Simulation summary

[r²SCAN] Mo Σ5 (001) twist GB (bcc) with Ti, Mo substitutional site, 1.7 Å off the boundary plane, 1 solute/0.99 nm² (remark: this method missed its lab check): segregation energy from a substitutional site in bulk Mo (negative if bound) = 0.24 eV
[transition-state theory on r²SCAN+rVV10 with PBEsol's prefactor] one Ag adatom at the triangular-microfaceted B step of the Zr(0001) surface (remark: this method missed its lab check on barriers; the slab's magnetism may be an artefact): rate per path of descending the step by a hop (25 °C) = 5.1 s⁻¹, rate per path of descending the step by a hop (100 °C) = 1000 s⁻¹, rate per path of descending the step by a hop (250 °C) = 430000 s⁻¹, rate per path of descending the step by a hop (400 °C) = 1.2e+07 s⁻¹
[r²SCAN] amorphous GaZnO_x (Ga/Zn = 5/1), O atom (bonded to 2 Ga; 3.95 Å from the defect) at an O vacancy (charge +2; the missing O was bonded to 3 Ga and 1 Zn; nearest metals Zn at 2.3 Å, Ga at 2.4 Å, Ga at 2.5 Å, Ga at 2.6 Å and Ga at 3.2 Å) (remark: such values missed their lab check; a learned potential made the glass; includes a lasting rearrangement of the glass; the sign means little, as η is near 1): quadrupole coupling C_Q of ¹⁷O = 5.18 MHz, field-gradient asymmetry η = 0.95
[HSE] interstitial O in amorphous In2O3, mean over sites (remark: a learned potential made the glass; not checked against measurements; it may sooner change its charge at most sites; a lower hop is often missed): lowest single-hop barrier (charge -2, the spare oxide ion moves on) = 0.86 eV, lowest single-hop barrier (charge 0, the O-O bond passes to another pair of O) = 1.36 eV
[DD-PBE0 on HSE06 geometries] alpha-gallium(III) nitride, Re at the Ga position, charge +3, spin 1/2, about Cs symmetry, nucleus: Re with 4 N at 1.86 to 1.88 Å, part of the defect and with the most spin: net spin on the atom (in its Voronoi cell) = 0.635 electrons
[r²SCAN+rVV10] a 5-atom Ag cluster on bare rutile TiO2(110), lowest form found, unreacted with the surface (remark: this method missed its lab check; depends on the slab's thickness): binding energy per atom against isolated adatoms (positive if bound) = 1.07 eV, energy to detach one atom as an isolated adatom = 1.74 eV, energy per atom relative to the bulk metal = 1.03 eV, binding energy per atom against free atoms (positive if bound) = 2.15 eV, energy to split into adsorbed clusters of 3 and 2 atoms = 1.13 eV
[r²SCAN] amorphous phase of In-Ga-Zn-O with 3:1:2 cation stoichiometry, In atom (bonded to 5 O; 2.69 Å from the defect) at interstitial H (charge -1; as a hydroxyl; nearest metals Ga at 2.4 Å, Ga at 2.5 Å, In at 2.6 Å, In at 2.7 Å and Zn at 3.2 Å) (remark: such values missed their lab check, which had only other elements; a learned potential made the glass; it may ionize in a larger cell; metals trap two of the electrons, and in HSE06 such forms are almost never as stable as charge +1; the sign means little, as η is near 1): quadrupole coupling C_Q of ¹¹⁵In = 205 MHz, field-gradient asymmetry η = 0.93
[r²SCAN] a regular Si-N bond near the interface of Si2N2O on Si(001), 2.2 Å into the amorphous Si2N2O from interface 1, total charge 0, reaction: Si-N + H2 → Si-H + H-N (remark: one path at one site in one model; the top is that of the reactants' approach, before the bond breaks; not checked against measurements): forward barrier = 0.85 eV, reverse barrier = 1.68 eV
[r²SCAN+rVV10] B- and P-doped silica glass with B:P:Si = 3:2:14 (simulated as Si28B6P4O75), reaction Si-O + CH3OH → Si-OCH3 + H-O of one molecule with one Si-O bond, at a typical Si–O–Si linkage of 137°, breaking bond 1.61 Å, target Si bonded to 4 O, leaving O to 2 Si (remark: the glass is a bond-switching model; the highest of 2 saddles): zero-point correction to the transition-state energy (relative to the free gas and the empty glass) = 0.02 eV
[PBEsol on r²SCAN geometries] rearranged form of amorphous Si3N4 with NH2 and NH, one impact of a neutral 5 eV Cl atom, incident along the normal, aimed at a point 0.1 Å from the highest Si atom, on a line that passes 0.60 Å from H 0.7 Å above the top and 0.66 Å from N at the top, slab at 0 K, at the moment of the greatest force on the projectile (remark: not checked against measurements; one trajectory, not a mean; a learned potential made the glass): potential energy (relative to the slab at rest and the projectile far away) = 2.18 eV
[DD-r²SCAN] 4H-silicon carbide, Zn at the Si position, Si_h site, net magnetic moment 3 μB when the charge is +1 and 2 μB when it is 0 (remark: the spin is unsure): transition level above valence band (+1/0) = 0.36 eV, transition level below conduction band (+1/0) = 3.15 eV
[rev-vdW-DF2] clean Au(111), ordered monolayer of the alkyne C6H10 (R-C≡CH → RCC* + ½ H2, R = butyl), packing density 4.58 molecules/nm², 1 per supercell (remark: not checked against measurements; without the herringbone reconstruction): reaction energy per molecule (from the uncoated surface and the gas, negative if favourable) = -0.08 eV, reaction energy per area (from the uncoated surface and the gas, negative if favourable) = -0.4 eV/nm², work function of the uncoated surface = 5.44 eV
[PBEsol on r²SCAN geometries] an extra Ag atom in amorphous Ir45Ta55, relaxed from the largest voids, mean over sites (remark: not checked against measurements; a learned potential made the glass; other atoms move most in some hops): solution energy at the easiest hop's saddle (against bulk Ag) = 3.17 eV
[r²SCAN+rVV10 on rev-vdW-DF2 geometries] clean Ti(0001), ordered monolayer of the thiol C10H5F17S (R-SH → RS* + ½ H2, R = 1H,1H,2H,2H-perfluorodecyl), packing density 2.25 molecules/nm², 1 per supercell (remark: not checked against measurements; r2SCAN+rVV10's magnetism here may be an artefact; without spin, though the layer may be magnetic): reaction energy per molecule (from the uncoated surface and the gas, negative if favourable) = -4.06 eV
[HSE06//r²SCAN+rVV10] F/H-terminated AlN(10-10) (F on every top Al, H on every top N) in which 3.2 N nm⁻² have each been exchanged for 3 F, in-plane supercell area: 0.93 nm2 (remark: a rebuilt layer, which a real surface needn't reach): shift of the vacuum level from the unmodified surface (against the potential deep in the slab) = 0.97 eV
[r²SCAN] CoSi (space group P213), cleavage on the (110) plane, B20 structure, cut between atomic planes 0.39 Å apart, with Si outermost on both sides (remark: r2SCAN probably overstates the clean faces' magnetism): rigid separation energy (at a rigid opening of 0.15 Å) = 0.179 J/m², rigid separation energy (at a rigid opening of 0.3 Å) = 0.607 J/m², rigid separation energy (at a rigid opening of 0.45 Å) = 1.157 J/m², rigid separation energy (at a rigid opening of 0.52 Å) = 1.428 J/m², rigid separation energy (at a rigid opening of 0.6 Å) = 1.739 J/m², rigid separation energy (at a rigid opening of 0.8 Å) = 2.464 J/m²
[RPBE//r²SCAN+rVV10] clean (001) surface of InAs in the β2(2×4) structure, reaction Ga(C2H5)3(g) → Ga(C2H5)2* + C2H5* (dissociative adsorption) at the two atoms of one dimer (bare As and bare As), top-dimer site, 2.96 nm² simulation cell (remark: r2SCAN+rVV10 missed its lab check on barriers): activation barrier (from the adsorbed state) = 1.19 eV, transition-state energy (relative to the separated reactants) = 1.53 eV, reverse barrier = 1.77 eV, overall barrier (largest rise from any state to a later one) = 1.53 eV
[r²SCAN] boron nitride (space group F-43m), C–C defect pair (C(N)–C(N)), charge 0, atom: B with 2 N at 1.51 Å and 2 C at 1.63 Å, 1.6 Å from the defect: Bader charge of B (ground state) = 1.98 e, change in the Bader charge of B (from the perfect crystal) = -0.21 e
[DFT-LDA] Be-substituted polar orthorhombic Hf0.5Zr0.5O2 with Be on 3.12% of cation sites and 1.56% of the O sites vacant to compensate it, film orientation (111), biaxial strain 0%, one Zr16Hf15BeO63 SQS, switching path: uniform, via tetragonal (remark: the same calculation in r2SCAN+rVV10 missed its lab check; the tetragonal structure is distorted; real films switch at far lower fields): intrinsic coercive field from the path's steepest slope (forward) = 11.5 MV/cm, intrinsic coercive field from the path's steepest slope (backward) = 9.8 MV/cm
[r²SCAN] boron arsenide (space group F-43m), tensile loading in the [221] direction, uniaxial stress state: transverse strain (perpendicular to the load and to [1-10], at 15% tensile strain) = -2.0 %, transverse strain (perpendicular to the load and to [1-10], at 17.5% tensile strain) = -2.2 %, transverse strain (perpendicular to the load and to [1-10], at 20% tensile strain) = -2.2 %
[r²SCAN] W2C (space group P-31m), F migration by the interstitial mechanism, at the highest saddle for diffusion in three dimensions, F next to 4 W and 3 C: vibrational energy ħω of F in the fixed host (lower of two modes across the path) = 66 meV, vibrational energy ħω of F in the fixed host (higher of two modes across the path) = 75 meV
[transition-state theory on HSE06-D3(BJ)//r²SCAN+rVV10 with a CCSD(T) cluster correction] OH-terminated α-cristobalite SiO2(101) with 4.9 OH nm⁻² as single silanols, reaction O-SiH3* + MeNH2 → O-SiH2(NHMe)* + H2 (co-reactant's ligand exchange; following O-H* + SiH3(NiPr2) → O-SiH3* + HNiPr2; the grafted Si is bonded to one O of the surface), computational cell spanning 1.63 nm^2 (remark: r2SCAN+rVV10 missed its lab check on barriers; a higher saddle may lie on the way): log10 of the rate of crossing the barrier in s⁻¹ (from the gas at 1 Torr, per free site, 100 °C) = -9.6, log10 of the rate of crossing the barrier in s⁻¹ (from the gas at 1 Torr, per free site, 200 °C) = -7.7, log10 of the rate of crossing the barrier in s⁻¹ (from the gas at 1 Torr, per free site, 300 °C) = -6.5, log10 of the rate of crossing the barrier in s⁻¹ (from the gas at 1 Torr, per free site, 400 °C) = -5.6, log10 of the rate constant of crossing the barrier in s⁻¹ (from the adsorbed state, 100 °C) = -9.4, log10 of the rate constant of crossing the barrier in s⁻¹ (from the adsorbed state, 200 °C) = -5.3
[LC-ωPBE-D3(BJ)/SMD//B3LYP-D4] the aqueous cleavage of the Si-N bond of Si(NH2)3-NH2 (a cluster model of silicon nitride) by H3PO4, 6 further explicit waters, etchant at 1 mol/L, associative path (remark: this method missed its lab check; ωB97M-V's Si-N barriers are far below those from measured etch rates): Gibbs energy barrier at 25 °C (largest rise from the reactants or any minimum reached first) = 48.0 kJ/mol, log10 of the Eyring rate per bond in s⁻¹ (25 °C, 1 mol/L of etchant) = 4.4
[HSE] alpha-aluminium oxide, O–Ge defect pair (O(i)–Ge(Al)), charge 0, spin 1/2, about C1 symmetry, nucleus: Ge with 6 O at 1.83 to 2.03 Å, part of the defect, 2.77 Å from the atom with the most spin (remark: this charge is never the stable one; the isotropic part lacks core polarization): principal ⁷³Ge hyperfine value (smallest in size) = 8.38 MHz, principal ⁷³Ge hyperfine value (middle in size) = 8.45 MHz, principal ⁷³Ge hyperfine value (largest in size) = 9.08 MHz
[PBEsol on HSE06 geometries] tetragonal germanium oxide, Tc at the Ge position, charge +1, spin 1, about C2h symmetry, nucleus: Ge with 6 O at 1.85 to 1.91 Å, 3.48 Å from the atom with the most spin, mean of 4 alike (remark: the ground state is unsure): quadrupole coupling eQVzz/h of ⁷³Ge = 13.9 MHz, net spin on the atom (in its Voronoi cell) = 0.004 electrons
[LC-ωPBE-D3(BJ)/SMD//B3LYP-D4] aqueous cleavage of the Si-N bond of SiCl(OH)2-NHSiH3 (a cluster model of nitride with leftover Cl) by two HF, reactants plus 3 explicit H2O, preformed etchant complex conc. 1 M, associative mechanism (remark: this method missed its lab check; the change with temperature is unreliable; ωB97M-V's Si-N barriers are far below those from measured etch rates): log10 of the Eyring rate per bond in s⁻¹ (80 °C, 1 mol/L of preassociated etchant) = 3.2
[HSE] V_O defect in the interface region of a-Hf0.5Zr0.5O2 on a-SiO2, 5.6 Å into the amorphous Hf0.5Zr0.5O2 from interface 1, total charge +1, reaction: H in the O vacancy → the vacancy + H on a nearby anion (remark: one path at one site in one model; an end point may not be fully relaxed; may include a change elsewhere in the stack; not checked against measurements): forward barrier = 2.58 eV, reverse barrier = 0.48 eV, reaction energy (final less initial state) = 2.10 eV
[r²SCAN+rVV10] a-MgSiO3, reaction Mg-O + NH3 → Mg-NH2 + H-O of one molecule with one Mg-O bond, one 2.09 Å bond taken as typical, Mg (attacked, 5 O neighbours) and O (leaving, 1 Si and 3 Mg neighbours at 91°, 95° and 104° to the bond), molecule at the site, pre-reaction (remark: a learned potential made the glass; other bonds change too): distance from the attacked Mg to the leaving O = 2.08 Å, distance from the attacked Mg to the molecule's N = 2.80 Å, distance from the molecule's N to the transferred H = 1.02 Å, distance from the leaving O to the transferred H = 3.06 Å
[r²SCAN+rVV10] 6-atom Ni cluster on the bare TiC(100) surface, most stable configuration found, no reaction with the surface (remark: this method missed its lab check): binding energy per atom against isolated adatoms (positive if bound) = 0.74 eV, energy per atom relative to the bulk metal = 0.85 eV, binding energy per atom against free atoms (positive if bound) = 4.00 eV, energy to split into adsorbed clusters of 4 and 2 atoms = 1.04 eV, energy to split into adsorbed clusters of 3 and 3 atoms = 1.66 eV
[r²SCAN-D4//ωB97X-D3(BJ)] gas-phase dissociative electron attachment e⁻ + Sc(NH2)(OEt)2 → Sc(OEt)2⁻ + NH2 (remark: not checked against measurements): thermochemical threshold energy at 0 K = 3.56 eV
[harmonic transition-state theory on r²SCAN+rVV10//rev-vdW-DF2] decomposition of surface-bound CH3CH2I to surface-bound C2H5 and I on Ru(0001) with 9.8 coadsorbed O atoms per nm², periodic surface cell of 1.02 square nanometres (remark: the same calculation in rev-vdW-DF2 missed its lab check on clean surfaces' barriers; the layer rearranges into a higher form than its reference, and a lower one may exist; a structure isn't fully relaxed): log10 of the backward rate constant in s⁻¹ (300 °C, per site at unit coverages) = 2.3
[RPBE//r²SCAN+rVV10] clean Cu(111), reaction SiHMe3 → SiMe3* + H* (dissociative adsorption), 0.88 nm² simulation cell (remark: not checked against measurements): adsorption energy before reaction (negative if bound) = 0.26 eV, reaction energy (from the separated reactants to the product) = 0.42 eV